First-principles data

a-Al₂O₃ with an OH site density of 7.2 sites/nm², reaction O-H* + WF6 → O-WF5* + HF at a full inhibitor layer of acetic acid (bound by AcOH + OH* → C2H3O2* + H2O; 5.4 per nm²), less one molecule per cell,, slab cell with a surface area of 1.11 nm² | r2SCAN+rVV10 (remark: one patch of a glass that a learned potential made; the reference layer relaxed to a lower form; the slab has a lower form) | Bader charge of the reacting O atom at the transition state -1.46 e | Bader charge of the reacting H atom at the transition state 0.68 e | Bader charge of the reacting W atom at the transition state 3.40 e | Bader charge of the reacting F atom at the transition state -0.73 e